First-principles data

| formula | space group | theory | ω$_p$ [eV] | Fermi-surface rms average of v$_F$ [×10⁵ m/s] | resistivity–mean free path product (ρλ) [×10⁻¹⁶ Ω m²] | ω$_p$,min [eV] | maximum plasma frequency [eV] | ρ$_{0λ}$ along the best axis [×10⁻¹⁶ Ω m²] |
|---|---|---|---|---|---|---|---|---|
| SmIr4B4 | P42/n | DFT-r2SCAN | 2.46 | 3.44 | 29.9 | 1.69 | 3.54 | 16.1 |